[PBEsol on HSE06 geometries] corundum (Al2O3), point defect Au_{i}, charge 0, spin 1/2, about C1 symmetry (remark: this charge is never the stable one): N↑ − N↓ summed over all Al atoms = 0.17 electrons, N↑ − N↓ summed over all Au atoms = 0.23 electrons, N↑ − N↓ summed over all O atoms = 0.61 electrons
[DFT-HSE06] wurtzite AlN (P63mc), Ca on Al's site next to Hf on Al's site, charge +1, spin 1/2, about C1 symmetry: N↑ − N↓ summed over all Al atoms = 0.00 electrons, N↑ − N↓ summed over all Ca atoms = 0.05 electrons, N↑ − N↓ summed over all Hf atoms = 0.00 electrons, N↑ − N↓ summed over all N atoms = 0.96 electrons
[r2SCAN on HSE06 geometries] α-quartz O2Si, nearest-neighbor Al_{Si}–K_{i} pair, charge +1, spin 1/2, about C1 symmetry (remark: HSE06, which gave the structure, may spread the hole too far): N↑ − N↓ summed over all Al atoms = -0.01 electrons, N↑ − N↓ summed over all K atoms = 0.00 electrons, N↑ − N↓ summed over all O atoms = 1.02 electrons, N↑ − N↓ summed over all Si atoms = -0.01 electrons
[PBEsol on HSE06 geometries] baddeleyite-type HfO2, nearest-neighbor Al_{Hf}–Cu_{i} pair, charge -1, spin 1/2, about C1 symmetry (remark: this charge is never the stable one): N↑ − N↓ summed over all Al atoms = 0.00 electrons, N↑ − N↓ summed over all Cu atoms = 0.25 electrons, N↑ − N↓ summed over all Hf atoms = 0.37 electrons, N↑ − N↓ summed over all O atoms = 0.38 electrons
[r2SCAN on HSE06 geometries] periclase (MgO), nearest-neighbor Al_{Mg}–B_{Mg} pair, charge +1, spin 1/2, about Cs symmetry: N↑ − N↓ summed over all Al atoms = 0.00 electrons, N↑ − N↓ summed over all B atoms = 0.66 electrons, N↑ − N↓ summed over all Mg atoms = 0.06 electrons, N↑ − N↓ summed over all O atoms = 0.28 electrons